Task: estimate the rev-vdW-DF2 result for the reaction Ni(PF3)* → Ni* + PF3* on Ni-terminated δ-Ni2Si(100) (axes b < a < c) precovered with 1.9 PF3 per nm² (in-plane cell area 1.05 nm²).
Answer: Ni-P distance in the transition state (breaking bond) 2.16 Å, magnitude of the transition state's imaginary frequency (rigid slab) 88 cm-1, net Bader charge on the adsorbate in the transition state -0.12 e and zero-point correction to the forward barrier -0.02 eV